We ran DD-r2SCAN on Sn on Hf's site in monoclinic HfO2 [P21/c] (net spin 0 μB at charge 0 and 1 μB at charge -1) (remark: one charge is never the lowest (negative U); the host also self-traps holes; such values missed their lab check) and found that its vertical emission energy if radiative (hole capture at charge -1) is 3.90 eV. When a defect pair of S at a substitutional site and a N interstitial in silicon (Si) (spin-polarized, total moment 0 μB at charge state +1 and 1 μB at charge state 0) is calculated with DD-r2SCAN (remark: depends on the cell's size; such values missed their lab check), the vertical emission energy if radiative (electron capture at charge +1) is 0.08 eV, the vertical photoionization energy (electron release from charge 0) is 0.14 eV, the vertical emission energy if radiative (hole capture at charge 0) is 1.01 eV and the vertical photoionization energy (hole release from charge +1) is 1.07 eV.